Calculations on Na2Zn3Te4 (space group P-43m) (-0.5% biaxial strain in the (111) plane) with DFT (LDA) yield a calculated E$_{g}$ (direct) of 0.953 eV. With DFT-PBE, we obtain for TiSiO$_{4}$ (titanium orthosilicate) (space group Cmmm, No. 65) a mean atomic volume of 9 Å3/atom. With DFT (LDA), we obtain for cubic gallium(III) antimonide (remark: doubtful: the gap is so narrow that the bands may be crossed or inverted) a calculated E$_{g}$ (direct) of 0.044 eV. Experimentally, it has a band gap of 0.68 eV (zinc-blende, direct). With PBE0, we obtain for Hf$_{3}$N$_{4}$ (trihafnium tetranitride) (space group I-43d, No. 220) a calculated band gap of 3.6 eV. Experiment gives Hf3N4 (cubic (c-Hf3N4), I-43d) a band gap of 1.8 eV.